DFT results

NiRu (R-3m, #166) by PBEsol -> θD from the mean sound velocity 522.1 K
Nb6SnSb (Pm-3) by PET-OMAD-S (machine-learned potential) -> θD from the mean sound velocity 346.0 K
CuNb2Ru (P4/mmm, #123) by PBEsol -> θD from the mean sound velocity 322.6 K
hcp titanium by PBEsol -> θD from the mean sound velocity 400.9 K [experiment: Debye temperature 415 K (α, A3)]
CsCl-type CaPd (Pm-3m, #221) by PBE -> θD from the mean sound velocity 233.1 K
MoH2 (I4/mmm), on the lattice of TiH2 by r2SCAN -> θD from the mean sound velocity 602.6 K
NbP2 (C2/m) by PET-OMAD-S (machine-learned potential) -> θD from the mean sound velocity 532.4 K
ordered Mg0.5Cd0.5O (P4/mmm, #123) by LDA -> θD from the mean sound velocity 512.8 K
AuCuInSb (P3m1, #156) by PBEsol -> θD from the mean sound velocity 221.6 K
KS2Y (R-3m, #166) by PBEsol -> θD from the mean sound velocity 346.3 K
AlGa2InP4 (I-42m, #121) by PBEsol -> θD from the mean sound velocity 402.8 K
face-centered cubic hafnium by r2SCAN -> θD from the mean sound velocity 229.5 K [experiment: Hf (hcp, P63/mmc): Debye temperature 256 K]
O3-NaO2Ti by PBEsol -> θD from the mean sound velocity 699.2 K
B8Mg3Ti (P6/mmm, #191) by PET-OMAD-S (machine-learned potential) -> θD from the mean sound velocity 1085 K
HgMg2S3 (P3m1) by PBEsol -> θD from the mean sound velocity 238.9 K
AgPt (P4/mmm, #123) by r2SCAN -> θD from the mean sound velocity 224.9 K